formula & symmetry & method & mixing energy relative to MgZrPdIn and MgZrAuIn in the F-43m structure [meV atom⁻¹] \\
\hline
Mg4Zr4PdAu3In4 & P-43m & DFT-PBEsol & -7.091 \\